Simulation summary

Compound & Space group & Case & Theory & Density of states within about 0.4 eV of the Fermi energy [states/eV per atom] \\
\hline
LaPt$_4$Ni & P$\bar{3}$1m & Ga$_{\mathrm{Pt}}$ (6-fold site), 1 out of 24 & r2SCAN+SOC & 0.715 \\
Ag$_2$CuAl & P2/m & C$_{\mathrm{i}}^{0}$, 32 atoms/cell & LDA & 0.279 \\